Calculations on Fm-3m Mg2Ge(111) on Fd-3m Si(111) with r2SCAN+rVV10 with HSE06 band edges yield a valence-band edge of Mg2Ge above that of Si of 0.231 eV and a conduction-band edge of Mg2Ge above that of Si of -0.464 eV.
With r2SCAN+rVV10 with HSE06 band edges, we obtain for a tetragonal SrWO4 (001)/cubic Ge (100) heterostructure a valence-band edge of SrWO4 above that of Ge of -5.32 eV and a conduction-band edge of SrWO4 above that of Ge of -0.0379 eV.
With r2SCAN+rVV10 with HSE06 band edges, we obtain for a SiO2 (001) (P41212)/cubic Sc4C3 (100) heterostructure a valence-band edge of SiO2 above that of Sc4C3 of -5.52 eV and a conduction-band edge of SiO2 above that of Sc4C3 of 1.06 eV.
With r2SCAN+rVV10 with HSE06 band edges, we obtain for Pmc21 ScAlN2(100) [wurtzite (11-20)] on P21/c Ba2Bi2O5(100) a valence-band edge of ScAlN2 above that of Ba2Bi2O5 of -0.555 eV and a conduction-band edge of ScAlN2 above that of Ba2Bi2O5 of 0.926 eV.
Calculations on a rock-salt KI (110)/monoclinic As2Te3 (001) heterostructure with r2SCAN+rVV10 with HSE06 band edges yield a valence-band edge of KI above that of As2Te3 of -1.76 eV and a conduction-band edge of KI above that of As2Te3 of 2.29 eV.
Calculations on a zinc-blende BeTe (110)/cubic BaSnO3 (110) heterostructure with r2SCAN+rVV10 with HSE06 band edges yield a valence-band edge of BeTe above that of BaSnO3 of 2.17 eV and a conduction-band edge of BeTe above that of BaSnO3 of 1.97 eV.
With r2SCAN+rVV10 with HSE06 band edges, we obtain for P-3m1 MgI2(01-11) on P-3m1 MgAl2C2(10-11) a valence-band edge of MgI2 above that of MgAl2C2 of -2.52 eV and a conduction-band edge of MgI2 above that of MgAl2C2 of -0.907 eV.
Calculations on Pna21 ZnGeN2(010) on Pna21 LiB3O5(210) with r2SCAN+rVV10 with HSE06 band edges yield a valence-band edge of ZnGeN2 above that of LiB3O5 of 2.82 eV and a conduction-band edge of ZnGeN2 above that of LiB3O5 of -2.33 eV.